Simulation summary

## (11-20) ZrNbC2 surface in R-3m, film thickness 8.0 Å
optB88-vdW results
density of electronic states g(E) within roughly 0.2 eV on either side of the Fermi level: 0.292 states/eV per atom

## (11-20) RuNi surface in R-3m, film thickness 9.1 Å
DFT (r2SCAN) results
density of electronic states g(E) within roughly 0.2 eV on either side of the Fermi level: 1.639 states/eV per atom

## Pd3PtTe4, slab cut parallel to the (10-10) plane, ≈7 Å thick, Te → Se substitution at the outermost Te sites
r2SCAN+D3(BJ)-ATM results
density of electronic states g(E) within roughly 0.2 eV on either side of the Fermi level: 0.634 states/eV per atom

## (100) Ir2B3 surface in C2/m, film thickness 5.2 Å
DFT (r2SCAN) results
density of electronic states g(E) within roughly 0.2 eV on either side of the Fermi level: 0.278 states/eV per atom

## (11-20) NiFe surface in P-6m2, film thickness 6.2 Å
DFT (PBE) results
density of electronic states g(E) within roughly 0.2 eV on either side of the Fermi level: 1.025 states/eV per atom
spin polarization near EF: -68.15 %
largest single-site spin moment (m_max): 3.109 μ_B

## (11-20) PdNiAgIn2 surface in P3m1, film thickness 4.4 Å
PW91 results
remark: doubtful
density of electronic states g(E) within roughly 0.2 eV on either side of the Fermi level: 0.624 states/eV per atom

## TaNbC in P3m1
DFT (PBE) results
density of electronic states g(E) within roughly 0.2 eV on either side of the Fermi level: 0.281 states/eV per atom

## Cu (copper) in Fm-3m, (111) slab, film thickness 16.4 Å
DFT (PBEsol) results
density of electronic states g(E) within roughly 0.2 eV on either side of the Fermi level: 0.309 states/eV per atom

## (110) Li3Cd surface in Fm-3m, film thickness 13.9 Å
DFT-LDA results
density of electronic states g(E) within roughly 0.2 eV on either side of the Fermi level: 0.468 states/eV per atom

## TaMoN2 in P-3m1
DFT (PBEsol) results
density of electronic states g(E) within roughly 0.2 eV on either side of the Fermi level: 0.383 states/eV per atom
average band velocity magnitude at EF: 6.310 10⁵ m/s

## hcp Ni in P63/mmc, (10-10) surface, 17.2 Å film
DFT-LDA results
density of electronic states g(E) within roughly 0.2 eV on either side of the Fermi level: 2.055 states/eV per atom
spin polarization near EF: -82.72 %
largest single-site spin moment (m_max): 0.696 μ_B

## (110) InSn surface in P4/mmm, film thickness 11.7 Å
DFT-LDA results
density of electronic states g(E) within roughly 0.2 eV on either side of the Fermi level: 0.507 states/eV per atom